We ran r2SCAN on FeRh$_{2}$Zn [I4/mmm, No. 139] and found that its ρ$_{calc}$ is 10.21 g cm⁻³, its energy relative to the most stable decomposition products is 21 meV per atom, its cohesive energy of the solid is 4.63 eV per atom and its Fermi-level density of states is 0.39 per eV per atom.

We ran r²SCAN+U on CaFe$_{16}$Ge$_{7}$O$_{32}$ [Cm, No. 8] and found that its ρ$_{calc}$ is 5.30 g cm⁻³, its energy relative to the most stable decomposition products is 30 meV per atom and its Fermi-level density of states is 0.19 per eV per atom.

We ran r²SCAN+rVV10 on RbY$_{21}$Ni$_{14}$Si$_{14}$Cl$_{14}$ [P$\bar{3}$, No. 147] and found that its ρ$_{calc}$ is 4.06 g cm⁻³, its energy relative to the most stable decomposition products is -41 meV per atom, its cohesive energy of the solid is 5.28 eV per atom and its Fermi-level density of states is 0.27 per eV per atom.

When CuZn$_{2}$AlS$_{4}$ [I$\bar{4}$2m, No. 121] is calculated with r2SCAN, the ρ$_{calc}$ is 3.83 g cm⁻³, the energy relative to the most stable decomposition products is 1 meV per atom and the cohesive energy of the solid is 3.76 eV per atom.

When Ba$_{9}$W$_{7}$O$_{27}$ [R$\bar{3}$m, No. 166] is calculated with r2SCAN, the ρ$_{calc}$ is 8.22 g cm⁻³, the energy relative to the most stable decomposition products is 44 meV per atom, the cohesive energy of the solid is 6.31 eV per atom and the Fermi-level density of states is 0.05 per eV per atom.

We ran r²SCAN+rVV10 on TlHo2(AsO4)3 [I41/a] and found that its ρ$_{calc}$ is 7.68 g cm⁻³ and its energy relative to the most stable decomposition products is 1 meV per atom.

When Ti$_{3}$NbAl$_{2}$ [P$\bar{3}$m1, No. 164] is calculated with r2SCAN, the ρ$_{calc}$ is 4.85 g cm⁻³, the energy relative to the most stable decomposition products is 1 meV per atom, the cohesive energy of the solid is 4.97 eV per atom and the Fermi-level density of states is 0.98 per eV per atom.

We ran r2SCAN on AlB2-type MnB2 [P6/mmm] and found that its ρ$_{calc}$ is 5.38 g cm⁻³, its energy relative to the most stable decomposition products is 3 meV per atom, its cohesive energy of the solid is 5.54 eV per atom and its Fermi-level density of states is 0.08 per eV per atom. In experiments on MnB2 (P6/mmm), the density is 5.34 g/cm³ (hexagonal, theoretical density from lattice).